First-principles data

When MnFe3PtNi3 [Imm2] is calculated with MACE-MPA-0 (machine-learned potential), the shear modulus (VRH average) is 83.90 GPa, the E_VRH is 216.3 GPa, the Poisson's ratio (Voigt–Reuss–Hill average) is 0.289, the isotropic aggregate V_P is 5.299 km/s, the aggregate shear-wave velocity V_S is 2.887 km/s and the θ_D from the mean sound velocity is 416.0 K.
We ran r²SCAN on AgSn2As3 [Cc] and found that its shear modulus (VRH average) is 23.02 GPa, its E_VRH is 60.77 GPa, its Poisson's ratio (Voigt–Reuss–Hill average) is 0.320, its isotropic aggregate V_P is 3.910 km/s, its aggregate shear-wave velocity V_S is 2.013 km/s and its θ_D from the mean sound velocity is 221.6 K.
We ran PET-OMAD-S (machine-learned potential) on CdZnHg2Se3Te [Cm] and found that its shear modulus (VRH average) is 16.12 GPa, its E_VRH is 43.62 GPa, its frequency of the highest optical mode at Γ in the computed cell is 194.8 cm-1, its enthalpy of mixing ΔH_mix from the R3m end members CdHg3Se3Te and CdZn3Se3Te is 3.355 meV/atom, its Poisson's ratio (Voigt–Reuss–Hill average) is 0.353 and its isotropic aggregate V_P is 3.201 km/s.
When Cs4CrSe2S2 [C2] is calculated with PET-OMat-S (machine-learned potential), the shear modulus (VRH average) is 5.40 GPa, the E_VRH is 14.14 GPa, the frequency of the highest optical mode at Γ in the computed cell is 389.2 cm-1, the enthalpy of mixing ΔH_mix from the I-42m end members Cs4CrSe4 and Cs4CrS4 is -0.627 meV/atom, the Poisson's ratio (Voigt–Reuss–Hill average) is 0.311 and the isotropic aggregate V_P is 2.309 km/s.
We ran PET-OMat-S (machine-learned potential) on MoRu5Co [P3m1] and found that its shear modulus (VRH average) is 135.8 GPa, its E_VRH is 347.2 GPa, its C11 is 443.7 GPa, its C12 is 174.8 GPa, its C13 is 157.2 GPa and its C33 is 484.2 GPa.
When RuCo4Cu9 [P-6m2] is calculated with MACE-MPA-0 (machine-learned potential), the shear modulus (VRH average) is 56.41 GPa, the E_VRH is 151.2 GPa, the C11 is 252.5 GPa, the C12 is 152.7 GPa, the C13 is 86.18 GPa and the C33 is 271.9 GPa.
We ran PET-OMat-S (machine-learned potential) on AgAuCu4I4Br4 [Imm2] and found that its shear modulus (VRH average) is 6.58 GPa, its E_VRH is 17.85 GPa, its frequency of the highest optical mode at Γ in the computed cell is 161.4 cm-1, its enthalpy of mixing ΔH_mix from the Cmm2 end members AgCu2I2Br2 and AuCu2I2Br2 is -0.204 meV/atom, its Poisson's ratio (Voigt–Reuss–Hill average) is 0.357 and its isotropic aggregate V_P is 2.336 km/s.
We ran PET-OMat-S (machine-learned potential) on TiCu2 [P6/mmm] and found that its shear modulus (VRH average) is 60.93 GPa, its E_VRH is 159.1 GPa, its C11 is 245.6 GPa, its C12 is 97.45 GPa, its C13 is 65.31 GPa and its C33 is 280.0 GPa.